DFT results

formula & case & functional & distance from central V to ligand H [Å] & distance from the V centre to the nearest ligand N atom [Å] & longest center-to-ligand V–N distance [Å] & min ∠H-V-N [°] & largest angle subtended at V by H and N [°] & smallest N–V–N bond angle [°] \\
\hline
gaseous VH(NHMe)3⁻ & triplet, anion of: hydridotris(methylamido)vanadium & ωB97X-D3(BJ) & 1.756 & 1.934 & 1.953 & 99 & 122 & 106 \\